Computed values

a collision-limit estimate on ωB97M-V//PBE0-D3(BJ) with Lindemann falloff run on gas-phase reaction CH2CCHNH2 → CHCCHNH2 + H (remark: not checked against measurements) finished: log10 of an upper bound on the rate constant in s⁻¹ (300 °C, in 100 Pa of N2) = -15.3
DFT (r2SCAN) run on Sn [I41/amd], white-tin-type structure, in shear on (110) along [001], other stresses relaxed (remark: past the first instability in r2SCAN) finished: lowest phonon frequency (over a small supercell's wavevectors without the translations, negative if imaginary, at 10.5% shear strain) = 0.52 THz
r2SCAN+rVV10//rev-vdW-DF2 run on IrCp adsorbed on Ir(100) (remark: the same calculation in rev-vdW-DF2 missed its lab check) finished: formation energy (against Ir(s), CH4(g) and H2(g)) = 4.31 eV
harmonic transition-state theory on r2SCAN+rVV10//rev-vdW-DF2 run on surface reaction (CH3)3CNH2(ads) → CH3C(CH2)(CH3)NH2(ads) + H(ads) on Cp-covered Ru(0001) (1.9 Cp nm⁻²), 1.59 nm² cell (remark: the same calculation in rev-vdW-DF2 missed its lab check on clean surfaces' barriers; may be too fast, as any rise to the separated fragments isn't counted) finished: log10 of the forward rate constant in s⁻¹ (200 °C) = 7.0, log10 of the forward rate constant in s⁻¹ (300 °C) = 7.9, log10 of the forward rate constant in s⁻¹ (400 °C) = 8.5
hybrid DFT (HSE06) run on bixbyite In2O3 [Ia-3], Va_In–Mo_In center, on the In site with 6 O neighbours at a mean 2.18 Å and the In site with 6 O neighbours at a mean 2.19 Å, net spin 1 μB at charge +1 and 0 μB at charge 0 (remark: one charge is never the lowest (negative U); the host also self-traps holes; such energies were too low in their lab check) finished: vertical emission energy if radiative (hole capture at charge 0) = 0.10 eV, vertical photoionization energy (hole release from charge +1) = 2.19 eV
rev-vdW-DF2 run on hydroxylated monoclinic HfO2(-111), with 2.3 terminal OH and 2.3 bridging OH per nm², band of the torsion of OH bonded to Hf (mixed with the Hf-O stretch of OH bonded to Hf; motion of the slab's own bonds; 2 modes per cell) at the reacting site before the step O-H* + MoF6 → O-MoF5* + HF, 1.3 nm² cell (remark: such values missed their lab check in r2SCAN+rVV10; other bonds also changed, which the equation doesn't show; less sure, as it couples to atoms that were held) finished: harmonic wavenumber (intensity-weighted mean) = 521 cm-1
HSE06 ΔSCF on r2SCAN geometries run on a-Ga-Zn-O (cation ratio Ga:Zn = 1:1), O atom (of a hydroxyl; neighbours Zn at 2.00 Å (which has 5 O), Zn at 2.03 Å (4 O), Zn at 2.04 Å (3 O); H at 0.996 Å; 1.0 Å from the defect) at interstitial H (charge -1; as a hydroxyl; nearest metals Zn at 2.2 Å, Ga at 2.5 Å, Zn at 2.5 Å, Zn at 2.7 Å and Ga at 3.0 Å) (remark: a learned potential made the glass; metals trap two of the electrons; without the cell's charged background, about 0.2 eV higher per unit of positive charge) finished: core-level O 1s binding-energy shift (relative to its element's mean in the defect-free film) = -0.01 eV
DFT (r2SCAN) run on GeTe [R3m], polar rhombohedral structure, in compression along [2-1-10], other stresses relaxed (remark: past the first instability in r2SCAN) finished: true compressive stress (at 14% compressive strain) = 9.75 GPa, true compressive stress (at 16% compressive strain) = 12.8 GPa, true compressive stress (at 18% compressive strain) = 15.7 GPa, true compressive stress (at 19% compressive strain) = 16.4 GPa, true compressive stress (at 19.5% compressive strain) = 16.1 GPa, true compressive stress (at 20% compressive strain) = 14.3 GPa